Hf2MnFeRu4 (I4/mmm) was studied in r²SCAN, where its magnetic moment equals 0.95 μB per atom. CoNi3Cu2In2 (Fmmm) was studied in r2SCAN+rVV10, where its magnetic moment equals 0.18 μB per atom.